{"formula": "orthorhombic AsN2F5", "sg": "#71", "xc": "rVV10", "average electron effective mass [m_0]": 1.44}
{"formula": "Mg2SnSiN4", "sg": "I-42m", "xc": "PBEsol+D3(BJ)", "average electron effective mass [m_0]": 0.31}
{"formula": "Sr4GeSn", "sg": "R-3m", "xc": "r2SCAN meta-GGA", "average electron effective mass [m_0]": 0.55}
{"formula": "monoclinic AsSeBr", "sg": "#11", "xc": "vdW-DF3-opt2", "average electron effective mass [m_0]": 0.23}
{"formula": "triclinic Ca3SnGe2Te6", "sg": "#1", "xc": "AM05", "remark": "doubtful", "average electron effective mass [m_0]": 0.19}
{"formula": "AlSc3O6", "sg": "R3", "xc": "DFT (PBEsol)", "remark": "doubtful", "average electron effective mass [m_0]": 2.34}
{"formula": "triclinic C2FNO", "sg": "#2", "xc": "TASK", "remark": "doubtful", "average electron effective mass [m_0]": 6.37}
{"formula": "tetragonal LiHg2TlSe4", "sg": "#121", "xc": "HISS", "average electron effective mass [m_0]": 0.11}
{"formula": "orthorhombic Mg3MoP4", "sg": "#31", "xc": "r2SCAN meta-GGA", "average electron effective mass [m_0]": 1.02}
{"formula": "monoclinic Na3La3S3Te2Se", "sg": "#8", "xc": "BEEF-vdW", "remark": "doubtful", "average electron effective mass [m_0]": 0.91}
{"formula": "Sr2PbO4", "sg": "P21/m", "xc": "MS-B86bl", "average electron effective mass [m_0]": 0.56}
{"formula": "triclinic CsPbSe3", "sg": "#2", "xc": "TASK", "average electron effective mass [m_0]": 0.49}
{"formula": "Cs2Rb2TlBr5", "sg": "C2", "xc": "DFT-LDA", "remark": "doubtful", "average electron effective mass [m_0]": 0.59}
{"formula": "trigonal NaInS2", "sg": "#164", "xc": "r2SCAN meta-GGA", "average electron effective mass [m_0]": 0.53}
{"formula": "trigonal Na2TiCl6 (sodium hexachlorotitanate)", "sg": "#164", "xc": "MGGAC", "remark": "doubtful", "average electron effective mass [m_0]": 2.57}
{"formula": "rhombohedral CaAsS3", "sg": "#148", "xc": "SG4", "average electron effective mass [m_0]": 0.78}